Crystal & System & Method & Remark & ⁷³Ge isotropic HF parameter a [MHz] & ⁷³Ge anisotropic hf coupling A$_{aniso}$ (A∥ = A$_{iso}$ + 2A_aniso) [MHz] \\
\hline
diamond-cubic Ge & pair made of H in an interstitial position and the vacancy, at the measured lattice, charge 0, spin 1/2, about Cs symmetry, nucleus: Ge with 3 Ge at 2.46 to 2.48 Å and 1 H at 2.75 Å, with the most spin & PBEsol on HSE06 geometries & probably depends on the cell's size; sensitive to the k-mesh; rough, as it's sensitive to the k-mesh; the isotropic part lacks core polarization & -116 & -9.19 \\
tetragonal GeO$_{2}$ & Tc incorporated on the Ge sublattice, charge +1, spin 1, about C2h symmetry, nucleus: Ge with 6 O at 1.85 to 1.91 Å, 3.48 Å from the atom with the most spin, mean of 4 alike & PBEsol on HSE06 geometries & the ground state is unsure; the isotropic part lacks core polarization & -3.76 & -0.22 \\